| Compound | System | Method | Remark | Result |
|---|---|---|---|---|
| wurtzite CoO(0001) with 5.7 bridging OH per nm² (a model of cobalt's native oxide) | MoCl5 adsorbed on a full inhibitor layer of butylphosphonic acid (bound by BuPO3H2 → PC4H10O3* + H*; 2.8 per nm²), 1.40 nm² cell | rev-vdW-DF2//r2SCAN+rVV10 | not checked against measurements; this method nearly closes the oxide's gap | molecular adsorption energy (negative if bound) -1.64 eV |
| a-SiO₂ (4.1 OH/nm²) | reaction [C2H3O2]* + CoCp(CO)2 → [C2H3O2]Co(C5H5)(CO)* + CO (CoCp(CO)2 = dicarbonyl(cyclopentadienyl)cobalt) at a full inhibitor layer of acetic acid (bound by AcOH + OH* → C2H3O2* + H2O; 3.4 per nm²), less one molecule per cell,, surface cell area 1.45 nm² | HSE06-D3(BJ)//r2SCAN+rVV10 | not checked against measurements; an unconfirmed saddle; its electronic state is in doubt; one patch of a glass that a learned potential made; the slab has a lower form | transition-state energy (relative to the separated reactants) 1.02 eV; activation barrier (from the adsorbed state) 1.69 eV |
| clean TiN (100) facet | reaction [C5H7O2]* + RuCpEt(CO)2 → Et* + [C5H7O2]Ru(C5H5)(CO)2* (RuCpEt(CO)2 = dicarbonyl(cyclopentadienyl)(ethyl)ruthenium) at a full inhibitor layer of acetylacetone (enol) (bound by Hacac → C5H7O2* + ½ H2; 3.4 per nm²), surface cell area 1.78 nm² | rev-vdW-DF2//r2SCAN+rVV10 | not checked against measurements; from a constrained structure, not a true saddle; its electronic state is in doubt | activation barrier (from the adsorbed state) 4.99 eV |
| bare Ru(0001) | reaction HfCp(NMe2)3 → C11H22HfN3* + H* (by C-H scission; HfCp(NMe2)3 = (cyclopentadienyl)tris(dimethylamido)hafnium) at a full inhibitor layer of butyl(dimethylamino)dimethylsilane (bound by SiMe2(nBu)(NMe2) → SiC8H20N* + ½ H2; 1.9 per nm²), less one molecule per cell,, 1.57 nm² cell | rev-vdW-DF2//r2SCAN+rVV10 | not checked against measurements; an unconfirmed saddle; the inhibitors move aside, over an unknown barrier | transition-state energy (relative to the separated reactants) -1.03 eV; activation barrier (from the adsorbed state) 0.58 eV; shift of the transition-state energy by the inhibitor (inhibited less uninhibited surface, each at its best site) 1.30 eV |
| a-HfO₂ (6.7 OH/nm²) | reaction O-H* + ZnEt2 → O-ZnEt* + C2H6 (ZnEt2 = diethylzinc) at a full inhibitor layer of butanethiol (bound by BuSH + OH* → C4H9S* + H2O; 3.3 per nm²), less one molecule per cell,, surface cell area 1.19 nm² | r2SCAN+rVV10 | not checked against measurements; one patch of a glass that a learned potential made | transition-state energy (relative to the separated reactants) -0.20 eV; activation barrier (from the adsorbed state) 0.57 eV; shift of the transition-state energy by the inhibitor (inhibited less uninhibited surface, each at its best site) 0.25 eV; reaction energy (from the separated reactants to the adsorbed products) -2.11 eV; reaction energy (from the separated reactants to the separated products) -1.71 eV |
| bare Mo(110) | reaction MoCl5 → MoCl4* + Cl* at a full inhibitor layer of (dimethylamino)dimethyl(3,3,3-trifluoropropyl)silane (bound by SiMe2(C2H4CF3)(NMe2) → SiC7H15NF3* + ½ H2; 2.0 per nm²), less one molecule per cell,, 1.54 nm² cell, gas at 10 Pa | transition-state theory on rev-vdW-DF2//r2SCAN+rVV10 | not checked against measurements; an upper limit; its electronic state is in doubt; other bonds change too; with estimated vibrations | log10 of the net rate per site in s⁻¹, ignoring competing reactions (250 °C) 4.1; log10 of the net rate per site in s⁻¹, ignoring competing reactions (400 °C) 4.1; log10 of the net rate per site in s⁻¹, ignoring competing reactions (550 °C) 4.0 |
| bare tungsten(110) | reaction W-[C4H11Si]* + HfCl4 → W-HfCl3* + [C4H11Si]Cl at a full inhibitor layer of butylsilane (bound by SiH3(nBu) → SiC4H11* + ½ H2; 4.7 per nm²), surface cell area 1.48 nm² | optB88-vdW//r2SCAN+rVV10 | not checked against measurements; from a constrained structure, not a true saddle | transition-state energy (relative to the separated reactants) 2.54 eV; activation barrier (from the adsorbed state) 3.03 eV |
| bare copper(111) | reaction HfCl4 → HfCl4* (between the inhibitors) at a full inhibitor layer of p-toluidine (bound by toluidine → C7H8N* + ½ H2; 4.0 per nm²), less one molecule per cell,, supercell area 1.48 nm², p_gas = 10 Pa | transition-state theory on rev-vdW-DF2//r2SCAN+rVV10 | not checked against measurements; from a constrained structure, not a true saddle; the inhibitors move aside, over an unknown barrier; the top may be a constrained point on the way into the layer; with estimated vibrations | Arrhenius activation energy of the reaction from the adsorbed state (250 °C) 0.68 eV; log10 of the rate constant of the reaction from the adsorbed state in s⁻¹ (250 °C) 6.6; log10 of the reverse rate constant in s⁻¹ (250 °C) -3.6; log10 of the reaction probability per collision (250 °C) -6.8 |